Crystal; Space group; Functional; Average of the 6 shortest interatomic distances from the Br site [Å]
Sr4GeSeBr2; P2/m; r2SCAN; 3.388